Task: estimate the DD-r2SCANH with spin-orbit coupling result for Ba<sub>3</sub>Nb<sub>2</sub>O<sub>8</sub> in R-3.
Answer: difference between the lowest direct and fundamental band gaps (E<sub>dir</sub> − E<sub>g</sub>) in DD-r2SCANH 0.11 eV

Task: estimate the DD-r2SCANH with spin-orbit coupling result for CuAu-ordered InAlAs2 in P-4m2.
Answer: difference between the lowest direct and fundamental band gaps (E<sub>dir</sub> − E<sub>g</sub>) in DD-r2SCANH 0.00 eV